Simulation summary

| formula | system | functional | remark | log10 D0 (cm²/s), q = +1, 100–400 °C |
|---|---|---|---|---|
| interstitial H in amorphous InGaZnO4 of low density (5.53 g/cm³) | 168-atom sample no. 1 | HISS + transition-state theory with r2SCAN prefactors | a learned potential made the glass; the activation energy is too high, to judge by measurements | -0.9 |